First-principles data

Calculations on the reaction PH2* + H* → PH* + H2(g) (elimination from an adsorbed fragment; the group's H leaves with the other site's H, and its P atom bonds to that site) at two bonded surface atoms (Ga-PH2 and As-H) on otherwise adsorbate-free GaAs(110) surface (A = 1.35 nm² per surface cell) with r2SCAN+rVV10 yield a ZPE correction to the reaction energy, with separated products as the final state of -0.14 eV. Calculations on substitutional Sb on the Pd site in amorphous Pd$_{80}$Si$_{20}$ (avg. over sites) with RPBE on r2SCAN geometries (remark: not checked against measurements; a learned potential made the glass; sites were chosen for an easy hop of the host's atom) yield a vacancy exchange barrier with a neighboring Pd vacancy of 0.25 eV. With binary-encounter-Bethe (BEB) theory on Hartree-Fock orbitals with an ωB97M-V threshold, we obtain for gaseous In(O2CH)2 (name: bis(formato)indium) (remark: this method missed its lab check) a maximum total electron-impact ionization cross section of 12.1 Å². With TASK, we obtain for a Si vacancy near the SiO$_2$ interface on both polar faces of 4H-SiC (model 3) (site bonded to 3 C + 1 O, 0.6 Å into 4H-SiC from interface 1 on its Si face (0001) against SiO$_2$) (remark: one site in one model; the defect moves or rebonds away from this site; includes a wider rearrangement of the stack; its rebonding leaves an atom further out short of a bond; a broken-symmetry spin state; the same calculation in HSE06 missed its lab check) an effective U for charge state +1 of 1.33 eV and an effective U for charge state 0 of -0.08 eV. Calculations on the surface reaction CH$_3$OH_ads → CH$_3$_ads + OH_ads on Ni$_2$Al$_3$(10$\bar{1}$1), Al termination with harmonic transition-state theory on rev-vdW-DF2 (remark: this method missed its lab check on barriers) yield a log10 k$_{fwd}$ (s⁻¹) at 200 °C of 4.7, a log10 k$_{fwd}$ (s⁻¹) at 300 °C of 6.4, a log10 k$_{fwd}$ (s⁻¹) at 400 °C of 7.6, a base-10 logarithm of the per-site reverse rate constant in s⁻¹ at 300 °C and unit coverages of -14.2 and a log10 of the reaction probability per gas-surface collision at 300 °C of -1.9. Calculations on chromium in an interstitial position in ditungsten carbide (P$\bar{3}$1m) with optB86b-vdW on r2SCAN geometries (remark: not checked against measurements) yield a dissolution energy of Cr, referenced to bulk Cr of 3.90 eV. With DFT-r2SCAN, we obtain for Te on Si's site next to interstitial O in diamond cubic Si (Fd-3m) (net spin 1 μB at charge +1 and 0 μB at charge 0) (remark: depends on the cell's size; such energies were too low in their lab check) a vertical optical emission energy, conduction band to defect, charge +1 before capture of 0.07 eV, an optical ionization energy (vertical) for electron detrapping from charge 0 of 0.09 eV, a classical (Franck-Condon) emission energy for radiative hole capture at charge 0 of 0.68 eV and a vertical photoionization energy for hole emission from charge state +1 of 0.70 eV. With r2SCAN with HSE06 band edges, we obtain for B on As's site in InAl3As4 (P-43m) (an ordered alloy) (remark: not converged with the cell's size; may be too deep; only probably shallow) a (0/-1) defect level above the top of the valence band of 0.23 eV and a (0/-1) defect level below the bottom of the conduction band of 1.92 eV. Calculations on an O atom (bonded to 4 In; 2.74 Å from the defect) at an O vacancy (charge 0; the missing O was bonded to 4 In; nearest metals In at 1.4 Å, In at 2.1 Å, In at 2.2 Å, In at 2.5 Å and In at 3.8 Å) in a-InGaZnO (In:Ga:Zn = 10:1:1) with LAK on r2SCAN geometries (remark: such values missed their lab check; a learned potential made the glass; it may ionize in a larger cell) yield a ¹⁷O quadrupolar coupling constant C_Q of 0.68 MHz. With DFT-r2SCAN, we obtain for an additional atom of silver in cobalt disilicide (Fm$\bar{3}$m) (having replaced one Co by kick-out, that Co pushed off its site) a distance of the Ag defect from the nearest ideal Co lattice position of 0.03 Å. Calculations on the etch reaction LaF3(s) + CF3COOH(g) → LaF2(CF3COO)(g) + HF(g) of solid LaF$_3$ (P-3c1) with RPBE//r2SCAN+rVV10 (remark: only r2SCAN+rVV10 has a lab check's verdict) yield an overall reaction energy, normalised to the number of atoms removed of 2.27 eV. Calculations on a surface Ga atom (bonded to 4 O, and to O of the adsorbate; 1.1 Å below the adsorbate-free surface's top heavy atom) beside the adsorbed product of the step O-TiCl3* + H2O → O-TiCl2(OH)* + HCl (earlier: TiCl4 binds at O-H and loses Cl as HCl) on amorphous InGaZnO$_4$ bearing 6.9 OH groups per square nanometer (surface coverage 0.86 nm⁻²) with r2SCAN on r2SCAN+rVV10 geometries (remark: one small patch, and a learned potential made the glass; the surface is metastable, as it has a lower form; the product may have lower forms) yield an initial-state Bader charge of Ga (no core hole) of 1.95 e and a final-state Bader charge of Ga, including the core-hole charge of 2.36 e. With harmonic transition-state theory on RPBE//rev-vdW-DF2, we obtain for the reaction Ru(hfac)2(CO)2* → Ru(hfac)2(CO)* + CO* on Ru(0001) precovered with 15.7 Zn per nm² (1.59 nm² cell, hfac: hexafluoroacetylacetonate) (remark: may be too fast, as any rise to the separated fragments isn't counted) a log10 of the reaction probability per gas-surface collision at 300 °C of -33.0. Calculations on an O atom (bonded to 1 In and 2 Ga; 2.76 Å from the defect) at an O vacancy holding one H (charge +1; as H on metal; the missing O was bonded to 2 In and 1 Ga; nearest metals Ga at 1.9 Å, In at 2.1 Å, In at 2.7 Å, In at 3.3 Å and In at 3.5 Å) in amorphous In-Ga oxide (In:Ga = 2:1) with LAK on r2SCAN geometries (remark: such values missed their lab check; a learned potential made the glass) yield a ¹⁷O quadrupolar coupling constant C_Q of 5.37 MHz. Calculations on the tetragonal polymorph of HfO$_2$ (P42/nmc) with 3.12% of its cation sites taken by Ba and 6.25% by Nb (σ = 0, single SQS configuration, Hf$_{29}$Nb$_2$BaO$_{64}$) with HSE06 on r2SCAN+rVV10 geometries (remark: not checked against measurements; the tetragonal cell is distorted, and is tetragonal only on average) yield a calculated bandgap energy (counting any defect levels) of 4.83 eV. Calculations on the Si/Ti-terminated (210) face of TiSi with one silver atom substituted at a top-layer silicon site (axes b < c < a) with rev-vdW-DF2 yield a signed vertical distance of Ag above the clean slab's top atoms of 0.37 Å, a distance of Ag from the ideal lattice position of 0.38 Å, a distance between Ag and the closest Si atom of 2.55 Å, a distance between Ag and the closest Ti atom of 2.71 Å, a net charge on silver (Bader partitioning) of -0.80 e and a maximum host-atom displacement of 0.13 Å. With DD-PBE0 on HSE06 geometries, we obtain for Ge on Al's site next to Ge on Al's site in wurtzite AlN (P63mc) (charge +1, spin 1/2, about Cs symmetry, nucleus: Ge with 4 N at 1.82 to 1.89 Å, part of the defect, 3.22 Å from the atom with the most spin) (remark: this charge is never the stable one) a C$_Q$(⁷³Ge) of -9.59 MHz and a net unpaired spin inside the atomic Voronoi polyhedron of 0.018 electrons. With HSE06 on r2SCAN geometries, we obtain for a Zn atom (bonded to 4 O; 3.48 Å from the defect) at interstitial H (charge +1; as a hydroxyl; nearest metals Zn at 2.3 Å, Ga at 2.3 Å, Zn at 2.8 Å, Ga at 2.9 Å and Ga at 3.0 Å) in amorphous In-Ga-Zn oxide (In:Ga:Zn = 1:3:2) (remark: such values missed their lab check; a learned potential made the glass; includes a lasting rearrangement of the glass) a ⁶⁷Zn quadrupole coupling constant (C_Q) of -26.6 MHz. Calculations on the band of the Ge-N stretch of N bonded to two C and Ge (mixed with the motion of the slab's own bonds; the lower in wavenumber of 2 such; one mode per cell) at the reacting site after the step Hf(NEtMe)4 → Hf(NEtMe)3* + NEtMe* on clean (100) face of germanium with p(2×2)-ordered buckled dimers (in-plane cell area of 1.3 nm²) with DFT-PBEsol (remark: another conformer than in r2SCAN+rVV10; the product may have lower forms) yield a bond length averaged over the stretching bonds of 1.880 Å. With PBEsol on HSE06 geometries, we obtain for Al on Si's site next to N on O's site in HfSiO4 (I41/amd) (charge +1, spin 1/2, about C1 symmetry, nucleus: Hf with 8 O at 2.04 to 2.42 Å, 3.32 Å from the atom with the most spin) (remark: this charge is never the stable one) a net unpaired spin inside the atomic Voronoi polyhedron of 0.006 electrons. With DFT-HSE06, we obtain for substitutional silicon on the aluminum site complexed with substitutional gallium on the aluminum site in alpha-alumina (most favourable atomic arrangement for each defect charge) (remark: its two charges lie on unlike sites or axes; not checked against measurements) a (+1/-1) defect level above the top of the valence band of 7.01 eV, a pressure coefficient of the (+1/-1) transition level relative to the valence band maximum of 35 meV/GPa and a pressure coefficient of the depth of the (+1/-1) charge transition level below the conduction band edge of 17 meV/GPa. With DD-PBE0 on HSE06 geometries, we obtain for substitutional silver on the titanium site in rutile (titanium dioxide) (charge -2, spin 1/2, about C2h symmetry, nucleus: O with 2 Ti at 1.81 to 1.85 Å and 1 Ag at 2.30 Å, 2.3 Å from the atom with the most spin, mean of 2 alike) (remark: the sign means little, as η is near 1) a ¹⁷O C$_Q$ of 1.06 MHz. With HSE06 band edges on the r2SCAN+rVV10 line-up, we obtain for an orthorhombic (Pca2_1) Hf$_{0.5}$Zr$_{0.5}$O$_2$(001) ferroelectric capacitor with O-terminated IrO$_2$(100) electrodes at zero bias (8 cation planes thick, ordered alloy, rutile IrO2 strained to fit the film, abrupt single-domain model, polarization counted from cubic fluorite, with 1/2 O removed for each outermost cation at its top interface, polarized toward the top interface) (remark: this method missed its lab check; an electrode reconstructed; the film became distorted at an interface) an n-type SBH (polarization away from the interface) of 4.07 eV, an electron Schottky barrier height with polarization pointing toward the interface of 2.20 eV, a hole barrier Φ$_h$ at the interface with negative bound polarization charge of 1.69 eV and a hole barrier height for polarization directed toward the interface of 3.56 eV. With DFT-r2SCAN, we obtain for substitutional magnesium on the silicon site in 4H-silicon carbide (4H polytype, charge +1, C3v symmetry, local vibrational mode: the 3rd highest of 3, mostly of atoms other than the defect's Mg, in a phonon gap) a kinetic energy distribution (KED) fraction for one carbon atom 2.15 Å from the defect's magnesium of 0.33, a fraction of the mode's kinetic energy on a C atom 2.11 Å from the defect's Mg atom (larger fraction of 2 such atoms) of 0.08, a squared amplitude of the normalised mass-weighted eigenvector on a C atom 2.11 Å from the defect Mg, smaller of 2 such values of 0.05, a kinetic energy distribution (KED) fraction for one carbon atom 2.10 Å from the defect's magnesium of 0.04 and a mode kinetic energy fraction on the defect Mg of 0.03. Calculations on an O atom (neighbours Zn at 1.95 Å (which has 4 O), Zn at 1.97 Å (4 O), Zn at 1.98 Å (4 O), Zn at 1.99 Å (4 O)) in amorphous gallium zinc oxide with an atomic Ga:Zn ratio of 1:5 (defect-free, melt-quenched sample 4, broadened by 1 eV, energy scale aligned to the experimental peak of ZnO) with r2SCAN with a full core hole (remark: such values missed their lab check; a learned potential made the glass) yield an O K-edge onset energy (σ = 0.25 Mb) of 532.23 eV, a centroid energy of the O K-edge absorption spectrum between 528 and 548 eV of 538.70 eV, an O K-edge XANES peak energy (peak 1 of 3) of 534.4 eV, an absorption peak position E$_{peak}$ at the O K edge (peak 2 of 3) of 543.5 eV and an O K-edge absorption peak energy (3rd of 3 peaks) of 546.5 eV. With PBE0-D3(BJ) on r2SCAN+rVV10 geometries, we obtain for the reaction La-O + NH3 → La-NH2 + H-O of one molecule with one La-O bond in La$_2$O$_3$ in the amorphous state (for a single typical 2.36 Å bond, target La 6-fold coordinated by O, leaving O 4-fold by La at 100°, 120° and 133° to the bond) (remark: the same calculation in r2SCAN+rVV10 missed its lab check on reaction energies; a learned potential made the glass; other bonds change too; the search is unsure in glasses with a metal; the attacked bond doesn't fully break) an overall reaction energy from the free gas molecule and guest-free glass to the product (negative if downhill) of 0.40 eV. With r2SCAN+rVV10, we obtain for iridium (111) surface, bare before adsorption, with 15.7 × 10¹⁴ O atoms/cm² adsorbed (surface area of 0.76 nm² per cell) (remark: a rebuilt layer, which a real surface needn't reach) a mean Bader charge of added O bonded to 3 Ir of -0.80 e and a mean bonded O-Ir interatomic distance, added O attached to 3 Ir of 2.009 Å. With DFT-HSE06, we obtain for substitutional tin on the selenium site in α-germanium selenide (Pnma) a (+2/0) defect level above the top of the valence band of 0.32 eV and a (+2/0) defect level below the bottom of the conduction band of 1.04 eV. With r2SCAN+rVV10//rev-vdW-DF2, we obtain for the decomposition of NiCl$_2$* to NiCl* + Cl* on the Al/Ni termination of NiAl(110) in the presence of preadsorbed aluminum (12.8 atoms/nm²) (in-plane cell area 0.94 nm²) (remark: the same calculation in rev-vdW-DF2 missed its lab check on clean surfaces' barriers; it may split as it lands) an activation energy from the adsorbed reactant of 0.67 eV. Calculations on boron in an interstitial position in β-silicon nitride (charge state +1) with HSE06 (partly with r2SCAN force constants) + T-matrix (remark: not checked against measurements; the defect's scattering is probably a little low; a charged defect's resonance can depend on the cell's size; this method makes the pure crystal's conductivity far too high) yield a lowest phonon scattering resonance frequency (sharp or broad) from phase-shift analysis of 5.2 THz. With r2SCAN+rVV10, we obtain for the etch step HCl(g) → Cl (on 1 Zn) + H (on 1 S), with the surface's Zn-S parted (HCl splitting its H-Cl bond, starting over Zn and S) on bare zinc-blende ZnS(110) (simulation cell of 1.22 nm²) (remark: not checked against measurements) a reactant adsorption energy (negative if bound) of -0.60 eV, a reaction energy from separated reactants to product of -0.23 eV and an energy of the same dissociation from the separated reactants to its lowest product found, which may be bonded otherwise than in the equation of -0.53 eV. Calculations on an ordered monolayer of the phosphonic acid C18H39O3P (R-PO(OH)2 → RPO3H* + ½ H2, R = octadecyl) on bare W(110) (4.04 molecules per nm², 2 per cell) with rev-vdW-DF2 (remark: this kind of calculation missed its lab check) yield a monolayer thickness (top atom of the uncoated surface to top atom of the molecules, excluding H) of 19.6 Å.